Computed values

SOGGA11 run on orthorhombic RbSn2Br5 in Fmmm, Rb-site K, sublattice concentration 1/4 (remark: doubtful: it includes the strain energy of another functional's geometry) finished: substitutional energy = 0.1 eV
r2SCAN run on hexagonal Hf4SiN3 in P6_3/mmc, neutral He interstitial, 64-site supercell finished: maximum atomic displacement in the host lattice = 0.357 Å
GAM run on monoclinic SrYO in C2/m, (001) surface, film thickness 7.8 Å finished: DOS within ~0.2 eV of E_F = 0.837 states/eV per atom
PBEsol+DMFT run on La2FeGe4 in Amm2 finished: largest persistent d-electron local moment in the paramagnet = 0.978 μB, instantaneous d-shell moment (maximum over sites) = 1.909 μB
HSE06 run on rhombohedral Sc6NbO12 in R-3, neutral vacancy on the O sublattice (4-fold site), 38 atoms per supercell, pure elements as reference (remark: doubtful: it includes the strain energy of another functional's geometry) finished: formation energy E_f = -2.4 eV
r2SCAN run on hexagonal Ag3CuIn3 in P6_3/mmc, (10-11) surface, film thickness 7.6 Å finished: surface energy σ = 0.7 J/m2
HSE06 run on tetragonal BaSr4Au2O8 in I4/mmm (remark: doubtful: two programs disagree under PBEsol) finished: density = 7.149 g/cm3
HSEsol run on Rb2MgHF3, (100) surface slab, thickness ≈ 10 Å, indexed as {100} in the underlying tetragonal cell finished: theoretical band gap E_g = 4.7 eV
SOGGA11 run on orthorhombic Sr5BiAs2 in Fmmm, As-site Zn, sublattice concentration 1/8 finished: DOS within ~0.4 eV of E_F = 0.400 states/eV per atom
SevenNet-0 (machine-learned potential) run on orthorhombic NaSr3Sb2H in Immm, (010) surface, film thickness 12.2 Å finished: surface energy σ = 0.4 J/m2
r2SCAN run on monoclinic BiP (bismuth phosphide) in P2/m, neutral vacancy on the Bi sublattice, 32-site supercell finished: DOS within ~0.4 eV of E_F = 0.266 states/eV per atom
r²SCAN+D3(BJ) run on CaSc4Zn5 in P4/mmm, (101) surface, 9.9 Å film finished: work function = 3.5 eV
HSE06 run on HfGeTe, (100) film, about 10 Å thick finished: DOS within ~0.2 eV of E_F = 0.215 states/eV per atom
r2SCAN run on monoclinic Y2OS2 in P2_1/c, (001) surface, film thickness 10.1 Å finished: surface energy σ = 0.9 J/m2
HSEsol run on Cu2CdGeTe4 in I-42m finished: theoretical electronic gap between occupied and empty levels = 0.725 eV
r2SCAN run on PbCd5S6 in Pm, P substituting for S (site 1 of 6), 1 in 12 (remark: doubtful) finished: net spin magnetisation per cell = 0.996 μB
HSE06 run on monoclinic WV2O5N in Pc, well-separated dopants (remark: doubtful: it includes the strain energy of another functional's geometry) finished: E_int of the pair (< 0 for attraction) = -0.044 eV
PBEsol run on trigonal SrHfB2C2 in P-3m1, (11-20) surface, film thickness 4.4 Å finished: DOS within ~0.2 eV of E_F = 0.489 states/eV per atom
BEEF-vdW run on Au5Ag6Zn in Immm, (001) surface, 18.1 Å film finished: work function = 4.8 eV
r2SCAN run on rhombohedral Ga2Al2NP3 in R3m, (11-20) surface, film thickness 7.3 Å finished: theoretical smallest direct gap = 2.045 eV
r2SCAN run on MoZn3 in Pm-3m, (111) surface, 11.0 Å film finished: average nearest-neighbor distance = 2.639 Å, slab thickness between the outermost nuclei = 9.075 Å, minimum nearest-neighbour distance = 2.586 Å
SevenNet-0 (machine-learned potential) run on monoclinic KTlS in P2_1/m (remark: without LO-TO splitting) finished: ω_max(Γ) = 180 cm-1
PBEsol run on CuGa2AsTe2, (100) film, about 10 Å thick (on the ordered crystal's own axes), with P for the outermost As (remark: doubtful: the gap is so narrow that the bands may be crossed or inverted) finished: theoretical band gap E_g = 0.0 eV
WC run on tetragonal LaZnSi in I4_1md, neutral vacancy on the Si sublattice, 30 atoms per supercell, pure elements as reference (remark: doubtful: it includes the strain energy of another functional's geometry) finished: formation energy E_f = 2.5 eV
PBEsol run on cubic RuFeCoGa in F-43m finished: ΔE_f = -0.2 eV/atom
PBEsol run on CoNi3Cu2 in P3m1 finished: theoretical band gap E_g = 0.0 eV
PBEsol run on tetragonal MgNi4As2 in P4_2/mnm, (001) surface, film thickness 5.5 Å finished: work function = 4.5 eV
PBEsol run on trigonal Li2NbF6 in P-31m finished: DOS within ~0.2 eV of E_F = 1.499 states/eV per atom
LDA run on δ-Pd2Al3 in P-3m1, (11-20) surface, film thickness 8.4 Å (remark: doubtful: it includes the strain energy of another functional's geometry) finished: surface energy σ = 1.6 J/m2
HSE06 run on orthorhombic Hf2TiIrO8 in Cmm2, (010) surface, film thickness 10.1 Å finished: total magnetic moment per atom = 0.1 μ_B/atom
PBEsol run on rhombohedral Hf2ZrFe9 in R-3m, neutral vacancy on the Fe sublattice (site 2 of 3), 36 atoms per supercell, pure elements as reference finished: formation energy E_f = 1.9 eV
HSE06 run on tetragonal Au6Cu in P4/mmm, neutral vacancy on the Au sublattice (8-fold site), 28-atom supercell, Cu-rich conditions (remark: doubtful: it includes the strain energy of another functional's geometry) finished: formation energy E_f = 0.9 eV